{"formula": "aqueous [Ru(C3H4N2)2(OH)(H2O)3]²⁺", "case": "octahedral, doublet, ligand bound by 2 ring N, protonated at ring N ×2; ligand, in any protonation state: imidazole", "xc": "B3LYP-D4/C-PCM with no outer waters", "distance from the most positive H to its bonded O atom [Å]": 0.972, "E_ZPE [kJ/mol]": 624.5, "coordination number of Ru": 6}
{"formula": "[SnCl2(H2O)] in aqueous solution", "case": "trigonal pyramidal, spin multiplicity 1", "xc": "B3LYP-D4/C-PCM with no outer waters", "distance from the most positive H to its bonded O atom [Å]": 0.974, "E_ZPE [kJ/mol]": 68.2, "coordination number of Sn": 3}
{"formula": "[CuF4(H2O)2]- (solvent: water)", "case": "octahedral, spin multiplicity 3", "xc": "B3LYP-D4/C-PCM with no outer waters", "distance from the most positive H to its bonded O atom [Å]": 0.973, "E_ZPE [kJ/mol]": 148.9, "coordination number of Cu": 6}
{"formula": "aqueous [Pt(C5H7O2)(OH)3(H2O)2]", "case": "octahedral, singlet, ligand bound by 1 C; ligand, in any protonation state: acetylacetonate", "xc": "B3LYP-D4/C-PCM with no outer waters", "distance from the most positive H to its bonded O atom [Å]": 0.974, "E_ZPE [kJ/mol]": 533.9, "coordination number of Pt": 6}
{"formula": "[Sc(C5H7O2)(OH)(H2O)3]⁺(aq)", "case": "octahedral, singlet, ligand bound by 2 carbonyl O; ligand, in any protonation state: acetylacetonate", "xc": "B3LYP-D4/C-PCM with no outer waters", "distance from the most positive H to its bonded O atom [Å]": 0.971, "E_ZPE [kJ/mol]": 511.8, "coordination number of Sc": 6}
{"formula": "[Hf(C9H6NO)(OH)3(H2O)] in aqueous solution", "case": "distorted octahedral, singlet, ligand bound by 1 phenolic O and 1 ring N; ligand, in any protonation state: 8-hydroxyquinolinate", "xc": "B3LYP-D4/C-PCM with no outer waters", "distance from the most positive H to its bonded O atom [Å]": 0.971, "E_ZPE [kJ/mol]": 499.8, "coordination number of Hf": 6}